Simulation summary

Crystal; Space group; System; Method; Result
Co4 Nb1 Rh1; F4̄3m; Hᵢ×, 24-atom simulation cell; PBEsol+DMFT; "largest lasting moment of a d shell in the paramagnet 0.611 μB; largest instantaneous moment of a d shell 1.742 μB"
Ag1 Ti1 Zr1; -; slab cut parallel to the (100) plane, t ≈ 9 Å, outermost Ag atoms replaced with Li; PBEsol+DMFT; "largest lasting moment of a d shell in the paramagnet 1.000 μB; largest instantaneous moment of a d shell 1.882 μB; mass enhancement of the quasiparticles 1.464"